DFT results

MnFe3B2 (Fdd2, No. 43) was studied in r²SCAN, where its shear modulus equals 141 GPa and its elastic modulus equals 342 GPa. Within r²SCAN, SmAgUO5 (P-1, No. 2) is found to have an average volume per atom of 15 Å3/atom. a (211)-oriented YCuAu2 surface (Pmmn, No. 59) was studied in r²SCAN+rVV10, where its E_surf equals 1.3 J m⁻². Within r²SCAN+rVV10, Th3IrO4H5 (P4/mmm) (remark: the magnetic order is undecided) is found to have a site magnetic moment (max.) of 0.06 Bohr magnetons, a μ_0M_s of 0.00 T, an absolute spin polarisation at the Fermi level of 0.00 % and an energy of the lowest non-ferromagnetic order relative to the ferromagnetic state of -1.9 meV per magnetic atom. Within r²SCAN, La3AuO6 (P-1, No. 2) (without spin polarization) is found to have an E_form of -2.8 eV/atom. Within r²SCAN, TaFeC (P4/mmm, No. 123) is found to have an E_form of -0.2 eV/atom. Within r²SCAN+U, Ni2TiSiO6 (P21/c, No. 14) is found to have a ρ of 4.64 g cm⁻³ and an energy above the lowest-energy combination of other phases of 25 meV/atom. Within r²SCAN+rVV10, V3As2Se3 (C2/m) is found to have an average volume per atom of 18 Å3/atom.